Compound, Space group, Case, Theory, Remark, Result
hexagonal TiS (titanium monosulfide), P-6m2, "Cl_S, 1 out of 27", DFT (PBEsol), -, substitutional energy 1.38 eV
BaAg2VS4, I222, "(010) surface, 3.5 Å film", HSE06 hybrid DFT, -, calculated VBM–CBM gap 2.11 eV
tetragonal Sr₂MnO₃Cl (1 0 0) surface, P4/nmm, 5.8 Å thick layer, DFT-LDA, doubtful: the gap is so narrow that the bands may be crossed or inverted, calculated VBM–CBM gap 0.05 eV
tetragonal Mg₃Pt₁₂Bi, P4/mmm, -, r2SCAN meta-GGA, -, length of lattice vector a 3.968 angstrom; length of lattice vector c 16.01 angstrom
trigonal Sc₃Ru₂Pt, P-3m1, "neutral V_Sc (next to 4 Pt and 4 Ru), 36-site supercell", r2SCAN+SOC, -, DOS within ~0.4 eV of EF 0.484 states/eV per atom
V₃S₂, -, "Ti_V (13-fold site) in a sheet, dopant: Ti, 16.7%", r2SCAN+rVV10, doubtful, vacuum work function 4.32 eV
monoclinic ordered Hf₀.₆Zr₀.₄S₀.₈Se₁.₂, Cm, -, HSE06+D3, -, length of lattice vector a 14.03 angstrom; b 3.705 angstrom; length of lattice vector c 14.24 angstrom; mass density 5.921 g/cm³; average nearest-neighbor distance 2.594 angstrom; angle β between the conventional lattice vectors a and c 91.37 deg
monoclinic MoIr₅ (0 1 0) surface, C2/m, 7.7 Å thick layer, N12, -, vacuum work function 4.86 eV